DFT results

Compound & Symmetry & Case & Method & Average volume per atom [A^3/atom] \\
\hline
MgZnO2 & P4/nmm & 4 + 4 superlattice & optB88-vdW & 10 \\
Hf₂GeN & P6₃/mmc, #194 & +2.4% (0001) biaxial strain & r2SCAN meta-GGA & 16 \\